DFT results

orthorhombic W2MoReS8 [Pmm2] / GFN1-xTB (tight binding) (remark: doubtful: it relaxed to a cell whose proportions differ from the given one's by over 8%) / density of states within about 0.4 eV of the Fermi energy 0.217 states/eV per atom
WMo2AlN4 [P1] / r2SCAN / density of states within about 0.4 eV of the Fermi energy 0.362 states/eV per atom
VFeB2 [Amm2] / PBE / density of states within about 0.4 eV of the Fermi energy 0.560 states/eV per atom / spin polarization near EF -7.51 % / maximum atom-resolved spin moment 1.566 Bohr magnetons
trigonal Ti3Nb3Al2C4 [P-3m1], Sc_Nb (3-fold site), 11.1% Sc-doped / PBE / density of states within about 0.4 eV of the Fermi energy 0.352 states/eV per atom
orthorhombic Fe3Co2Ni7 [Pmm2], Pt_Ni (site 4 of 7), 7.14% Pt-doped / PBEsol / density of states within about 0.4 eV of the Fermi energy 0.844 states/eV per atom / spin polarization near EF -47.83 % / M_tot per cell 30.87 Bohr magnetons / maximum atom-resolved spin moment 2.825 Bohr magnetons
SnSi4C3Ge2 [P3m1], neutral Ge vacancy (3-fold site), 30-atom cell / GFN1-xTB (tight binding) / density of states within about 0.4 eV of the Fermi energy 0.165 states/eV per atom
orthorhombic Li2In2Ta3NbN8 [C222] / PBE (remark: doubtful: the average over energy may be far from the value at the Fermi level itself, and can even change the other way) / density of states within about 0.4 eV of the Fermi energy 0.265 states/eV per atom
rhombohedral RuCuAl4 [R-3m] / r2SCAN / density of states within about 0.4 eV of the Fermi energy 0.363 states/eV per atom